DFT results

RbLiCl₂(100) surface (P4/nmm), 11.8 Å film | HSE12s | electron affinity 1.3 eV
Cd₂SeTe(100) surface (Pmn2₁), 4.5 Å film | PBEsol | electron affinity 3.6 eV
orthorhombic BaCu₂S₂(001) surface, 15.3 Å film | LDA | electron affinity 2.2 eV
K₄NaAt₅(11-20) surface (R-3m), 5.0 Å film | r²SCAN+rVV10 | electron affinity 1.9 eV
PoSbBr (P3m1), two-dimensional structure, 2 layers | TASK (remark: doubtful) | electron affinity 6.2 eV
Zn₃Se₂Te(010) surface (Cc), 12.3 Å film | PBEsol | electron affinity 3.8 eV
Zr₃Al₂O(001) surface (P4₁32), 5.5 Å film | r2SCAN | electron affinity 3.3 eV
AlBiSe (P2₁/m), two-dimensional structure, 1 layer | optB88-vdW | electron affinity 3.3 eV
Sn₄SSe₇ (Cm), two-dimensional structure, 1 layer | r²SCAN+D3(BJ) (remark: doubtful) | electron affinity 5.2 eV
CsKNa₂Te₂(10-10) surface (P-3m1), 4.6 Å film | AM05 | electron affinity 1.3 eV
Mo₂Se₃Te (P2/m), two-dimensional structure, 3 layers | HSE06+D3 (remark: doubtful) | electron affinity 4.1 eV
hafnia(100) surface (Pmn2₁), 3.4 Å film | HSE12s | electron affinity 2.6 eV; vs observed: HfO2 (phase not stated): electron affinity = 2.7 eV